First-principles data

At the HSE06//r2SCAN+rVV10 level, the reaction HCl(g) → HCl(surface, split or whole) on 7.8 HCl nm⁻² on initially bare Si(111) with the (2×2) adatom–rest-atom reconstruction (surface area of 1.53 nm² per cell) (remark: r2SCAN+rVV10 missed its lab check on metals; a rebuilt layer, which a real surface needn't reach) shows a mean reaction energy between zero coverage and this coverage of -1.66 eV and an average ΔE of reaction over the coverage range from 5.9 per nm² to the present coverage of -0.17 eV.